Calculated properties

## 4H-SiC(0001), with one H on each top Si atom, MoO2Cl2 adsorbed, 0.98 nm² cell
HSE06-D3(BJ)//r2SCAN+rVV10 results
remark: not checked against measurements; on the hexagonally stacked one of this polytype's two terraces
molecular adsorption energy (negative if bound): -0.49 eV

## clean 2×1-reconstructed Si(001) surface, band of the scissor of SiH2 bonded to Ge and Si (one mode per cell) at the reacting site after the step Si2H6(g) → Si2H5* + H* (at neighbouring atoms of two dimers in one row (bare Si and bare Ge)), cell area 2.4 nm²
r2SCAN+rVV10 results
remark: the product may have lower forms
harmonic wavenumber: 912 cm-1
harmonic wavenumber with D in place of H: 660 cm-1

## extra Al atom in ordinary-density amorphous SiO2 built by bond switching, Fermi energy at midgap
PBEsol on r2SCAN geometries results
remark: not checked against measurements; the glass is a bond-switching model
most stable charge state: 1 e

## amorphous SiO2 with 4.1 OH/nm², band of the twist of CH2 bonded to C and Si (mixed with the rock of CH3 bonded to C; the higher in wavenumber of 2 such; one mode per cell) at the reacting site after the step O-H* + Si(nPr)Cl3 → O-Si(nPr)Cl2* + HCl, cell area 1.5 nm²
r2SCAN+rVV10 results
remark: not checked against measurements; one small patch, and a learned potential made the glass; the product may have lower forms
infrared intensity (per cell, field normal to the surface): 0.0 km/mol